Sr3Al2Ge2, (010) thin film, ~7 Å thick / PBEsol / density of states within about 0.2 eV of the Fermi level: 0.620 states/eV per atom
Hf6N5 (C2/m), (110) surface, 4.6 Å film / r2SCAN+rVV10 / density of states within about 0.2 eV of the Fermi level: 0.536 states/eV per atom
TaMoS4 (Pmma) / vdW-DF3-opt2 / density of states within about 0.4 eV of the Fermi level: 0.490 states/eV per atom
K2NiF4-type Ba2SnO4, (100)-oriented surface, slab thickness = 4.2 Å / HSE06 / calculated band gap: 3.55 eV
IrGa2O6 (#58) / N12 / density of states within about 0.4 eV of the Fermi level: 0.497 states/eV per atom
Si3CGe2 (C2221), neutral Ge vacancy (site 2 of 2), 24-atom cell / HSE06 / calculated widest gap near the Fermi level: 0.294 eV / calculated gap between filled and empty levels: 0.294 eV
NbVB (#139), (001)-oriented surface, slab thickness = 13.0 Å / rVV10+SOC / surface energy: 3.26 J/m²
Sc5Au4In (#123), (101)-oriented surface, slab thickness = 13.2 Å / PBEsol / density of states within about 0.2 eV of the Fermi level: 0.897 states/eV per atom
Sn3Ge7Si2 (#5) / SCAN / density of states within about 0.4 eV of the Fermi level: 0.060 states/eV per atom
Ga3As2Sb (#146), V_Ga^{×} (site 4 of 4), 24 atoms per supercell / r2SCAN / mean outward shift of the defect site's first shell of neighbours: -0.159 Å / largest shift of a host atom: 0.422 Å
D019 WIr3, Rh_Ir, 1 out of 18 / r2SCAN+SOC / density of states within about 0.4 eV of the Fermi level: 0.559 states/eV per atom
V3Mo5N8 (#164), O_N (next to 3 Mo and 3 V), 1 out of 16 / HSE06 / substitution energy: -1.80 eV